1. Zr(NEtMe)4 adsorbed on Si0.5Ge0.5(100)-(2×1), with one H on each dimer atom, intact molecule, surface coverage 0.41 nm^-2: r2SCAN+rVV10 (remark: one random arrangement of the alloy) adsorption-induced deformation energy of the surface 0.01 eV, adsorbate contribution to the deformation energy 0.05 eV, adsorbate-surface interaction energy E_int at the adsorbed geometry -0.81 eV, dispersion component of the adsorption energy from the nonlocal correlation functional -0.63 eV
2. acetylacetone (enol) adsorbed on bare Mo(110), intact molecule, surface coverage 0.89 nm^-2: r2SCAN+rVV10 adsorption-induced deformation energy of the surface 0.24 eV, adsorbate contribution to the deformation energy 2.55 eV, adsorbate-surface interaction energy E_int at the adsorbed geometry -5.70 eV, dispersion component of the adsorption energy from the nonlocal correlation functional -0.74 eV